First-principles data

TASK gives BiCo$_{2}$SbO$_{6}$ [R-3, rhombohedral] a magnetization M of 0.60 μB/atom.